ZrNbGaC (P3m1) | r2SCAN meta-GGA | enthalpy of formation: -0.75 eV/atom
ordered NiMoSi₁.₅Ge₀.₅ (P4mm) | optPBE-vdW | enthalpy of formation: -0.05 eV/atom
ZrNbCu2Sn4 (Cmm2), Cmm2 order | SevenNet-0 (machine-learned potential) | enthalpy of formation: -0.10 eV/atom
PdPtAuZn (I4/mmm) | r2SCAN meta-GGA | enthalpy of formation: -0.36 eV/atom
Hf2Ir2Co2InPb (P-4m2) | PET-OMat-S (machine-learned potential) | enthalpy of formation: -0.33 eV/atom
BaCa₂NP (P4/mmm) | HSE06 hybrid DFT | enthalpy of formation: -0.87 eV/atom
Ba₂SnO₂Te₂ (P2₁/m) | SevenNet-0 (machine-learned potential) | enthalpy of formation: -1.74 eV/atom
Lu₃NiGa₂Zn₃ (P6̄2m) | PET-OMat-S (machine-learned potential) | enthalpy of formation: -0.50 eV/atom
Pb₂CdSnSe₄ (Cmmm) | r2SCAN meta-GGA | enthalpy of formation: -0.57 eV/atom
Ga2Ge2Te7 (C2/m) | DFT (PBEsol) | enthalpy of formation: 0.09 eV/atom
V₂MoSeTe₅ (Cm) | r2SCAN+rVV10 | enthalpy of formation: -0.40 eV/atom
RbCd₂Zn₂As₃ (P4̄m2) | DFT (PBEsol) | enthalpy of formation: -0.20 eV/atom